Calculated properties

| Formula | Space group | System | Method | Result |
|---|---|---|---|---|
| NbRu₃ | P6₃/mmc | - | PET-OMAD-S (machine-learned potential) | bulk modulus 267 GPa |
| AlAsSe | P2₁/m | - | rev-vdW-DF2 | hole mass (harmonic mean over directions) 0.671 m_e |
| Fe5CoAl2 | Pbam | on the lattice of Fe5CoGa2 | r2SCAN | mean distance to the nearest neighbour 2.536 Å; mean distance from the Al site to its 12 nearest neighbours 2.576 Å |
| Ag2NiCu2Al5 | Cm | - | HSE06 | calculated band gap 0.0 eV |